At the vdW-DF-cx level, CaRuO4 in I41/a (+0.5% biaxial strain in the (001) plane) (remark: doubtful: the gap is so narrow that the bands may be crossed or inverted) shows a theoretical band gap of 0.03 eV. At the evGW@r²SCAN level, ordered In0.75Ga0.25P0.75As0.25 in Cm, #8 shows a theoretical band gap of 1.23 eV. According to r²SCAN0, Mg3HgSe4 in P-43m (+0.8% biaxial strain in the (111) plane) has a theoretical band gap of 3.09 eV. At the HSE06 hybrid DFT level, 3C-carborundum in F-43m, #216 ((110) plane strained biaxially by +1%) shows a theoretical band gap of 2.15 eV. In experiments on unstrained SiC (cubic, F-43m), the band gap is 2.42 eV. According to r2SCAN meta-GGA, AuAg in Pmma, #51 has a theoretical band gap of 0.00 eV. According to DD-RSH-CAM, elpasolite Cs2KInF6 in Fm-3m, #225 has a theoretical band gap of 11.52 eV. At the DFT (PBEsol) level, CdBr3 in C2, #5 shows a theoretical band gap of 2.23 eV. According to DFT (PBEsol), Li3Cu2 in Fmmm has a theoretical band gap of 0.00 eV. At the vdW-DF2 level, AlBNP in Pmc2_1, #26 shows a theoretical band gap of 1.50 eV. According to HSE06 hybrid DFT, Pb3CdS2Se2 in R3m, #160 (uniaxial [11-20] strain of -3%) has a theoretical band gap of 1.09 eV. According to HSE06 hybrid DFT, La4Al2O in I4/mmm (on the lattice of La4Ga2O) has a theoretical band gap of 0.00 eV. At the PBEsol+D3(BJ) level, Li2AgBiBr6 in R3, #146 (in the unit cell of Li2AgBiCl6) shows a theoretical band gap of 2.42 eV.